Simulation summary

Within r2SCAN, the (010) surface of SnSi8C [#8] (7.4 Å film) is found to have a surface energy of 1.26 J/m².
Within HSE06, the (0001) surface of C40 NbGe2 (11.3 Å film) (remark: doubtful: it includes the strain energy of another functional's geometry) is found to have a surface energy of 2.05 J/m².
Within r2SCAN, the (010) surface of CdHg4ZnS6 [#8] (6.1 Å film) is found to have a surface energy of 0.30 J/m².
The (001) surface of Nb8Fe [#69] (6.8 Å film) was studied in MEAM (force field), where its surface energy equals 2.30 J/m².
The (11-20) surface of CaIr2O6 [#162] (5.2 Å film) was studied in PBEsol (remark: doubtful), where its surface energy equals 1.22 J/m².
The (100) surface of BaSr2Ga2Si2 [Immm] (10.4 Å film) was studied in HSE06 (remark: doubtful: it includes the strain energy of another functional's geometry), where its surface energy equals 0.88 J/m².
The (110) surface of Al2PSb [#122] (4.1 Å film) was studied in PET-OMat-S (machine-learned potential), where its surface energy equals 0.54 J/m².
Within WC, the (11-20) surface of Sn2AsTe [R-3m] (8.4 Å film) (remark: doubtful: it includes the strain energy of another functional's geometry) is found to have a surface energy of 0.39 J/m².
The (11-20) surface of MgBeZnTe3 [#156] (4.2 Å film) was studied in HISS+SOC (remark: doubtful: it includes the strain energy of another functional's geometry), where its surface energy equals 0.24 J/m².
Within r2SCAN, the (110) surface of Ru3B [#63] (10.6 Å film) is found to have a surface energy of 3.52 J/m².
The (110) surface of Ta2VFe [#225] (6.5 Å film) was studied in HSE06 (remark: doubtful: it includes the strain energy of another functional's geometry), where its surface energy equals 2.94 J/m².
Within r2SCAN, the (11-20) surface of PbTe [#194] (9.0 Å film) is found to have a surface energy of 0.27 J/m².
Within r2SCAN+rVV10, the (100) surface of HfNiSi2 [#129] (11.0 Å film) is found to have a surface energy of 2.28 J/m².
Within MACE-MPA-0 (machine-learned potential), the (001) surface of Nb4CrN5 [#87] (4.3 Å film) is found to have a surface energy of 1.29 J/m².
The (100) surface of CaScPt2Al [#119] (10.4 Å film) was studied in PET-MAD-S 1.6 (machine-learned potential), where its surface energy equals 1.25 J/m².
The (111) surface of PdZn3 [#221] (4.4 Å film) was studied in WC (remark: doubtful: it includes the strain energy of another functional's geometry), where its surface energy equals 1.07 J/m².